DFT results

Calculations on the Ag-Cu-In compound Ag3CuIn4 (Pmm2) (-0.75% equibiaxial strain in (001)) with r2SCAN meta-GGA yield a lattice constant a of 3.118 Å, a cell length b of 8.707 Å, a cell length c of 5.982 Å, a ρ_calc of 8.654 g/cc, a mean NN distance of 2.809 Å and a smallest first-neighbour distance of indium of 2.748 Å. With r2SCAN meta-GGA, we obtain for antifluorite Li2Te (pressure: 0.5 GPa) a lattice constant a of 6.465 Å, a ρ_calc of 3.478 g/cc, a mean NN distance of 2.799 Å, a smallest first-neighbour distance of lithium of 2.799 Å, a longest Li–neighbour distance in the first coordination sphere of 2.799 Å and a change in cell volume of -1.582 %. Measurements on Li2Te (antifluorite, Fm-3m) at ambient pressure find a = 6.517 Å. Measurements on Li2Te (fluorite, Fm-3m) at ambient pressure find a density of 3.39 g/cm³ (X-ray). With DFT (PBEsol), we obtain for Co3Ni4Ge4 (P3m1) (+0.5% biaxial strain in the (11-20) plane) a lattice constant a of 3.930 Å, a cell length c of 9.864 Å, a ρ_calc of 8.881 g/cc, a mean NN distance of 2.341 Å, a smallest first-neighbour distance of cobalt of 2.261 Å and a longest Co–neighbour distance in the first coordination sphere of 2.609 Å. With DFT (PBE), we obtain for tantalum tungsten molybdenum phosphide (TaWMo2P4) (Cm) (-1% equibiaxial strain in (100)) a lattice constant a of 8.647 Å, a cell length b of 3.224 Å, a cell length c of 8.511 Å, a ρ_calc of 9.613 g/cc, a mean NN distance of 2.446 Å and a smallest first-neighbour distance of molybdenum of 2.433 Å. Calculations on indium gallium aluminum nitride (In4GaAlN6) (Cm) (uniaxial strain ∥ [100]: -3.6%) with r2SCAN meta-GGA yield a lattice constant a of 5.695 Å, a cell length b of 10.40 Å, a cell length c of 5.524 Å, a ρ_calc of 6.495 g/cc, a mean NN distance of 1.986 Å and a smallest first-neighbour distance of gallium of 1.941 Å. Calculations on Nb3ZrO8 (I-42m) (+1.5% biaxial strain in the (110) plane) with DFT (PBEsol) (remark: doubtful: the cells may differ in a second way, such as a distortion that only some of them made, so their differences needn't come from the stated change) yield a lattice constant a of 4.976 Å, a ρ_calc of 6.511 g/cc, a mean NN distance of 2.004 Å, a smallest first-neighbour distance of niobium of 1.925 Å, a longest Nb–neighbour distance in the first coordination sphere of 2.113 Å and an out-of-plane strain normal to (110) of -2.972 %. With DFT (PBE), we obtain for CdS2Se2Zn3 (P3m1) (pressure: 8 GPa) a lattice constant a of 3.856 Å, a cell length c of 12.93 Å, a ρ_calc of 5.292 g/cc, a mean NN distance of 2.353 Å, a smallest first-neighbour distance of cadmium of 2.452 Å and a longest Cd–neighbour distance in the first coordination sphere of 2.536 Å. Calculations on ZnO (P42/mnm) (+1% biaxial strain in the (001) plane) with DFT (PBE) yield a lattice constant a of 5.679 Å, a cell length c of 3.256 Å, a ρ_calc of 5.149 g/cc, a mean NN distance of 1.977 Å, a smallest first-neighbour distance of zinc of 1.977 Å and a longest Zn–neighbour distance in the first coordination sphere of 2.046 Å. When unstrained ZnO (hexagonal, P63mc) is measured, the density is 5606 kg/m³, or 5.606 g/cm³ (293 K).